DFT results

crystal; space group; system; method; result
trigonal Al3ScO6; #164; -3% isotropic strain within the (0001) plane; PBEsol; cell volume per atom 9.4 A^3/atom
LiAlO2; P63/mmc; on the lattice of LiGaO2; HSE06; calculated direct gap E_g,dir 5.172 eV
Ga6Al2P7As; P3m1; +2.25% biaxial strain in the (0001) plane; PET-OMat-S (machine-learned potential); "strain energy 11.54 meV per atom; half-trace of the in-plane stress tensor (compression negative) 3.673 GPa"
trigonal ordered AlTe0.5Se0.25S0.25; #143; -; PBE+D3(BJ); enthalpy of formation -0.48 eV atom⁻¹